First-principles data

Crystal & System & Functional & Remark & Result \\
\hline
an O vacancy near the interface of amorphous HfO2 on amorphous In3GaZn2O8 & 2.0 Å into the amorphous HfO2 from interface 1, at a site bonded to 2 Hf + 1 Zn & DFT (r2SCAN) & one site in one model; one charge is only metastable; not converged with the cell's size; a lower structure may be missing; the same calculation in HSE06 missed its lab check & +2/0 CTL referenced to the VBM of amorphous In3GaZn2O8 1.82 eV \\
O vacancy near the amorphous Al2O3/amorphous In3GaZn2O8 interface & a-In3GaZn2O8 side, 1.1 Å from interface 1, local coordination 1 Ga + 1 In + 1 Zn & hybrid DFT (HSE06) & one site in one model; one charge is only metastable; the glass itself may hold the carrier; includes a wider rearrangement of the stack; not converged with the cell's size; this method missed its lab check & +1/0 CTL referenced to the VBM of amorphous In3GaZn2O8 2.84 eV; thermodynamic transition level (+1/0), energy below the conduction band minimum of amorphous In3GaZn2O8 -0.58 eV; +1/0 CTL referenced to the VBM of amorphous Al2O3 2.68 eV; thermodynamic transition level (+1/0), energy below the conduction band minimum of amorphous Al2O3 2.76 eV \\